Calculated properties

Calculations on a bilayer of MoSSe (S-Mo-Se from the bottom) on MoSSe (Se-Mo-S from the bottom) midway between AbA BaB and AbA CbC stacking (sites lettered from the bottom, anions in capitals) with rev-vdW-DF2 (remark: not checked against measurements; sensitive to the choice of valence shells) yield an energy relative to AbA BaB stacking of 18.45 meV per unit cell and a vertical distance between the nearest atomic planes of adjacent layers of 3.121 Å. Calculations on a bilayer of MoSSe (S-Mo-Se from the bottom) on WSe2 with its upper layer shifted 5/12 of the cell's long diagonal from AbA AcA stacking (sites lettered from the bottom, anions in capitals, strained to a common lattice, AbA BaB is at 1/3) with r²SCAN+rVV10 (remark: not checked against measurements) yield an energy relative to AbA BaB stacking of 9.94 meV per unit cell, a vertical distance between the nearest atomic planes of adjacent layers of 3.230 Å and an electrostatic potential offset between vacuum plateaus (top minus bottom) of 623.3 mV. Calculations on the H-MoSTe-on-WSe2 bilayer (AbA CbC, upper layer Te-Mo-S from the interface outward) (sites lettered from the bottom, anions in capitals, strained to a common lattice) with r²SCAN+rVV10 (remark: not checked against measurements) yield an energy relative to AbA BaB stacking of 31.88 meV per unit cell, a vertical distance between the nearest atomic planes of adjacent layers of 3.632 Å, an electrostatic potential offset between vacuum plateaus (top minus bottom) of -1433.4 mV, an interlayer shear mode frequency in the rigid-layer approximation of 8.3 cm⁻¹, a LB mode frequency (rigid-layer approximation) of 24.1 cm⁻¹ and an electron transfer from the bottom layer to the top layer of -3.35 ×10¹² cm⁻². With HSE06-D3(BJ) on r²SCAN+rVV10 geometries, we obtain for the MoSSe/MoSe2 van der Waals bilayer (AbA CbC, upper layer ordered S-Mo-Se from the interface) (sites lettered from the bottom, anions in capitals, strained to a common lattice) (remark: not checked against measurements; sensitive to the layer spacing, which this method didn't relax) an energy relative to AbA BaB stacking of 16.95 meV per unit cell.